First-principles data

## Sr₆RhAu [C2/m]
r2SCAN+rVV10 results
mean Bader atomic volume of strontium: 36.8 Å³
mean Bader atomic volume of rhodium: 63.0 Å³
mean Bader atomic volume of gold: 58.8 Å³

## Ba3Fe2RuO9 [P-3m1]
r2SCAN+U results
mean Bader atomic volume of barium: 20.7 Å³
mean Bader atomic volume of iron: 7.7 Å³
mean Bader atomic volume of ruthenium: 9.3 Å³
mean Bader atomic volume of oxygen: 12.1 Å³